When ZrPd6Au2 in C2/m is calculated with BLYP (remark: doubtful: it includes the strain energy of another functional's geometry), the E_f is -0.35 eV per atom.